Simulation summary

r²SCAN+SOC run on tetragonal RhAl8 (I4/mmm) finished: atomic volume = 15.3 Å³ per atom
HSE06 run on Y5InTe4, (001) slab, thickness t ≈ 9 Å (ordered-cell indices), Tl substitution at the outermost In sites finished: calculated band gap Eg = 0.00 eV
MEAM (force field) run on rhombohedral Pt3Cu (R-3m), (11-20) facet, thickness t = 6.8 Å finished: surface energy σ = 1.99 J/m2
r²SCAN+SOC run on Fe2NiAs (I4/mmm), (100) surface, 3.5 Å film finished: surface energy σ = 1.51 J/m2
r2SCAN run on hexagonal MgLu2B6 (P6/mmm) finished: density = 7.598 g/cm³, mean nearest-neighbor separation = 2.087 Å, unit-cell edge length a = 5.512 Å, length of lattice vector c = 3.647 Å, average distance between Lu and its 12 nearest neighbours = 2.588 Å
r2SCAN run on rhombohedral Ta14AuS2 (R-3) finished: unit-cell edge length a = 7.438 Å, length of lattice vector c = 18.39 Å
LDA run on monoclinic Ca2NiWO6 (P21/c), Mn-on-Ni substitution, on 1 of 4 sublattice sites (remark: doubtful: it includes the strain energy of another functional's geometry) finished: ΔE_sub = -1.22 eV
PBEsol run on chalcopyrite LiGaTe2 (I-42d) finished: average high-frequency dielectric constant = 7.578, long-wavelength index of refraction (isotropic average) = 2.753
PET-OMAD-S (machine-learned potential) run on CaScPt2Ga2 (P-3m1), neutral Sc-on-Pt antisite, 36-atom cell, from the pure elements finished: formation energy E_f = 2.23 eV
PBEsol run on tetragonal ScMnAsO (P4/nmm), Cd-on-Sc substitution, on 1 of 8 sublattice sites finished: ΔE_sub = 4.91 eV
SevenNet-0 (machine-learned potential) run on tetragonal BaGeP2 (I-42d), neutral Ge vacancy, 32-atom supercell, elemental reference states finished: formation energy E_f = 1.00 eV
HSE12s run on tetragonal AgTaN2 (I-42d) finished: atomic volume = 14.9 Å³ per atom
r2SCAN run on orthorhombic Ag2SnS2Te (Cmc21), (100) facet, thickness t = 18.4 Å finished: conduction band minimum below the vacuum level = 4.35 eV
PBEsol run on hexagonal Ti6FeGe2 (P-62m), neutral Ti vacancy (13-fold site), 27-atom simulation cell finished: average outward movement of the atoms coordinating the defect site = -0.021 Å, largest host-atom relaxation distance = 0.128 Å
PBEsol run on β-Sr2SiO4, Ag-on-Si substitution, on 1 of 4 sublattice sites finished: total spin magnetic moment of the cell = 3 Bohr magnetons, highest spin magnetic moment among all atomic sites = 0.641 Bohr magnetons
PBEsol run on LaPtInGa2 (P4/nmm), neutral Pt vacancy, 30-atom cell, from the pure elements finished: formation energy E_f = 1.75 eV
LDA run on triclinic Pd13Sn2 (P-1), (100) facet, thickness t = 9.0 Å finished: DOS within ~0.2 eV of EF = 1.115 states/eV per atom
HSE06 run on CdSbO2Cl (P21/m), (010) surface, 12.0 Å film finished: conduction band minimum below the vacuum level = 2.98 eV
PBEsol+D3(BJ) run on AuAlS2 (C2/m) finished: atomic volume = 18.5 Å³ per atom
PBEsol run on monoclinic MgHg3STe3 (Pm) finished: θD^el = 145.6 K
SCAN+rVV10 run on TiNb2Mo4Al (R-3m), (10-10) surface, 6.5 Å film (remark: doubtful: it includes the strain energy of another functional's geometry) finished: surface energy σ = 2.92 J/m2
r2SCAN run on cubic ScAgZn2 (F-43m) finished: unit-cell edge length a = 6.424 Å, density = 7.105 g/cm³, mean nearest-neighbor separation = 2.782 Å, separation of the closest pair of atoms = 2.782 Å
PET-MAD-S 1.6 (machine-learned potential) run on monoclinic MgCd3Hg4Te8 (Pm), Pb-on-Hg substitution (site 1 of 4), on 1 of 8 sublattice sites finished: ΔE_sub = 0.03 eV
optB86b-vdW run on hexagonal Pt2Si, Cr-on-Si substitution (site 1 of 2), x_Cr = 11.1% finished: DOS within ~0.4 eV of EF = 0.378 states/eV per atom, spin polarization around the Fermi energy = 39.12 %, total spin magnetic moment of the cell = 2.308 Bohr magnetons, highest spin magnetic moment among all atomic sites = 2.346 Bohr magnetons